crystal, symmetry, method, result, lab value
lithium metaborate (LiBO₂), Cmc2₁, r²SCAN, theoretical density 2.17 g/cm3; energy relative to competing phases 21 meV/atom; atomisation energy per atom 5.90 eV/atom, "LiBO2 (phase not stated): density 2.18 g/cm³ (298 K, monoclinic)"
BeLi₂O₂, I4̄2d, HSE, theoretical smallest direct gap 7.48 eV, -
Rb2CuAuBr6, I4/mmm, HSEsol, ΔE_f -1.0 eV/atom, -
Cu₂LaMg, P6₃/mmc, GGA-PBE, mean atomic volume 21 Å³ per atom, -
FeNa₅S₄, P2₁/m, r²SCAN+rVV10, theoretical density 2.29 g/cm3; energy relative to competing phases 22 meV/atom; atomisation energy per atom 3.42 eV/atom, -
F₄KTl, I4₁/a, GGA-PBE, theoretical band gap 2.6 eV, -
NbRuSn, F4̄3m, r²SCAN, mean atomic volume 20 Å³ per atom, -
AsMnRh, P4/nmm, r²SCAN, theoretical density 9.18 g/cm3; energy relative to competing phases 167 meV/atom; atomisation energy per atom 4.20 eV/atom; density of states at the Fermi level 0.38 per eV per atom, -